Simulation summary

formula, symmetry, theory, B0 [GPa]
Au₂CuIn, I4̄m2, PET-OMAD-S (machine-learned potential), 125
SrMnAgP, P4/nmm, DFT (PBEsol), 71
ordered Ti₀.₅Zr₀.₅SSe, P3̄m1, rVV10, 38
Sr₂CoZnO₂Se₂, P3m1, MACE-MPA-0 (machine-learned potential), 53
BaSr₂CdTe₄, P2/m, r2SCAN meta-GGA, 34
WCu7, I4/mmm, EAM (force field), 116
Sr4BiBr5, C2/m, PET-MAD-S 1.6 (machine-learned potential), 15
AlSCl, R3m, rev-vdW-DF2, 28